First-principles data

formula & system & functional & remark & result \\
\hline
hydroxylated monoclinic ZrO2(-111), with 4.5 bridging OH per nm² & bis(ethylcyclopentadienyl)ruthenium adsorbed on a full inhibitor layer of acetylacetone (enol) (bound by Hacac + OH* → C5H7O2* + H2O; 3.0 per nm²), less one molecule per cell,, 1.33 nm² cell, gas at 10 Pa & transition-state theory on ωB97M-V//r2SCAN+rVV10 & not checked against measurements; the reference layer relaxed to a lower form; with estimated vibrations & lg θ$_{eq}$ for molecular adsorption at 250 °C, with no reactions considered -5.1 \\
amorphous In-Ga-Zn oxide (In:Ga:Zn = 1:2:1) & In atom (bonded to 5 O; 3.77 Å from the defect) at interstitial H (charge +1; as a hydroxyl; nearest metals Ga at 2.4 Å, Zn at 2.7 Å, In at 2.7 Å, Ga at 2.8 Å and In at 3.0 Å) & r2SCAN & such values missed their lab check, which had only other elements; a learned potential made the glass; the sign means little, as η is near 1 & nuclear quadrupole interaction constant C_Q(¹¹⁵In) -182 MHz; quadrupole asymmetry parameter η 0.97 \\
a-InGaZnO (In:Ga:Zn = 1:4:1) & O atom (bonded to 3 Ga; 3.14 Å from the defect) at an O vacancy holding one H (charge +1; as H on metal; the missing O was bonded to 1 In and 2 Ga; nearest metals Ga at 1.9 Å, In at 2.5 Å, Ga at 2.9 Å, Ga at 2.9 Å and Ga at 3.3 Å) & r2SCAN & such values missed their lab check; a learned potential made the glass & ¹⁷O quadrupolar coupling constant C_Q 4.93 MHz; quadrupole asymmetry parameter η 0.43 \\
an isolated pair of neutral S and Ca atoms & lowest electronic state found, relative to the separate atoms & scalar-relativistic MP2 & not checked against measurements & interatomic potential at 0.15 Å 11147.6 eV; interatomic potential at 0.2 Å 6395.4 eV; interatomic potential at 0.25 Å 4073.0 eV; interatomic potential at 0.3 Å 2806.1 eV; interatomic potential at 0.35 Å 1931.3 eV; interatomic potential at 0.4 Å 1364.8 eV \\
the gas-phase ligand exchange NbCl5 + Al(C2H5)3 → Nb(C2H5)Cl4 + Al(C2H5)2Cl & - & ωB97X-D3(BJ) & - & change in entropy from reactants to products at 298 K and 1 bar 10.3 J/(mol K); reaction zero-point energy change ΔE$_{ZPE}$ 3.9 kJ mol⁻¹ \\
atomic H adsorbed on Ru(0001) precovered with 1.9 PhEt per nm² & 1.59 nm² cell, PhEt: ethylbenzene & RPBE//rev-vdW-DF2 & the same calculation in rev-vdW-DF2 missed its lab check on clean surfaces; the clean surface's cell may differ in width & ΔΔE_ads vs. clean surface (positive = weaker binding) -0.07 eV \\
Si(110) (rest of the surface covered with H) & reaction F* + H* → HF(g) (recombinative desorption) at two bonded surface atoms (Si-F and Ge-H), simulation cell of area 1.25 nm² & HSE06-D3(BJ)//r2SCAN+rVV10 & its k-points omit Γ, so the gap may be too wide & computed band gap of the thin slab before the reaction step (surface states included) 2.51 eV; highest occupied level of the slab relative to the vacuum level before the reaction -5.69 eV; energy of the slab's lowest unoccupied state relative to the vacuum level before reaction -3.18 eV; computed thin-slab E$_g$ at the TS including surface states 2.27 eV; computed band gap of the thin slab after the reaction step (surface states included, any gas-phase product removed) 1.54 eV; ε$_{HOMO}$ of the product slab relative to the vacuum level after removal of any volatile product -5.46 eV \\
N$_2$O on the silanol-free α-quartz SiO$_2$(0001) surface terminated by Si–O–Si bridges & associative (non-dissociative) adsorption at 0.70 nm⁻² & r2SCAN+rVV10 & - & slab deformation energy 0.00 eV; distortion energy of the adsorbate, E$_{dist}$,ads 0.00 eV; interaction energy (E$_{int}$) of the distorted fragments, adsorbate and surface -0.22 eV; nonlocal vdW term of the adsorption energy -0.12 eV; zero-point energy change upon adsorption (ΔZPE) 0.02 eV; highest harmonic vibrational frequency of the adsorbate 2345 1/cm \\